When Ru at the Σ13 symmetric tilt grain boundary of fcc Cu with boundary plane (510) and tilt axis [001] (segregation site: most open Cu, boundary area per solute atom = 0.98 nm²) is calculated with r2SCAN (remark: this method missed its lab check), the ΔE_seg (bulk Cu substitutional reference, negative = exothermic segregation) is -0.28 eV.